OsAl [#221], substitutional Sc impurity at the Al site by PBEsol on r2SCAN geometries (remark: not checked against measurements) => solution energy (against bulk Sc and bulk Al) 0.15 eV
ScAl [#221], substitutional Mo impurity at the Sc site, chemical potentials bounded by the elemental phases or spontaneous vacancy formation, competing compounds not considered by PBEsol on r2SCAN geometries (remark: not checked against measurements) => solution energy (Sc-rich, Mo from bulk Mo) 1.74 eV, solution energy (Al-rich, Mo from bulk Mo) 0.80 eV
TaC [#225], Br in an interstitial position, kick-out geometry (lowest energy), Br in the C site with the ejected C nearby, neighbours of Br: 6 C, 6 Ta, host C moved off lattice positions, Br$_{2}$(g) reference by PBEsol on rescaled r2SCAN geometries (remark: not checked against measurements; the small cell strains the interstitial, raising its energy) => solution energy (without zero-point energy) 10.35 eV, solution energy (with zero-point energy from r2SCAN) 10.39 eV
Al$_{3}$Sc [#221], substitutional Ca impurity at the Al site by RPBE on r2SCAN geometries (remark: not checked against measurements) => solution energy (against bulk Ca and bulk Al) 1.96 eV
single interstitial Co atom in a-TiSi$_{2}$O$_{6}$, q = +1, midgap Fermi level, mean over the most stable site in each supercell by r2SCAN+rVV10 on r2SCAN geometries (remark: not checked against measurements; a learned potential made the glass; charge or spin leaves the guest in some cells; the glass settled further in some cells) => solution energy (against bulk Co) 0.52 eV, solution energy (against a free Co atom) -4.37 eV
WSi2 [I4/mmm], Ir on Si's site by RPBE on r2SCAN geometries (remark: not checked against measurements; may not be converged with the cell's size) => solution energy (against bulk Ir and bulk Si) 2.38 eV
Mo3Si [Pm-3n], Fe on Si's site by r2SCAN (remark: not checked against measurements) => solution energy (against bulk Fe and bulk Si) 1.66 eV
CoSi [#198], V_Si–S complex, S coordinated by 7 Co and 6 Si, vacancy formation energy included, S from H$_{2}$S releasing H$_{2}$, removed Si referenced to elemental Si by r2SCAN+rVV10 on rescaled r2SCAN geometries (remark: not checked against measurements) => solution energy (without zero-point energy) 2.37 eV, solution energy (with zero-point energy from r2SCAN) 2.29 eV
AuAl$_{2}$ [#225], substitutional Ge impurity at the Au site by PBEsol on r2SCAN geometries (remark: not checked against measurements) => solution energy (against bulk Ge and bulk Au) 1.41 eV
IrO$_{2}$ [#136], substitutional Li impurity at the Ir site, chemical potentials bounded by the elemental phases or spontaneous vacancy formation, competing compounds not considered by r2SCAN (remark: not checked against measurements) => solution energy (Ir-rich, Li from bulk Li) -1.13 eV, solution energy (O-rich, Li from bulk Li) -3.99 eV
PtAl$_{2}$ [#225], substitutional Be impurity at the Al site by optB86b-vdW on r2SCAN geometries (remark: not checked against measurements) => solution energy (against bulk Be and bulk Al) 1.18 eV
Mo3Al [Pm-3n], He trapped at a vacancy of Mo, He next to 10 Mo and 4 Al, including the vacancy's formation, He taken from He gas, removed Mo referred to the pure element by r2SCAN+rVV10 on rescaled r2SCAN geometries (remark: not checked against measurements) => solution energy (without zero-point energy) 4.94 eV, solution energy (with zero-point energy from r2SCAN) 5.02 eV